Calculated properties

Crystal; Space group; Functional; Average volume per atom [Å³/atom]
Mg₂VAu₈ intermetallic; C2/m; r²SCAN; 17.2
La₂RuIr₃As₄ (lanthanum ruthenium iridium arsenide); P-4m2; r²SCAN; 18.6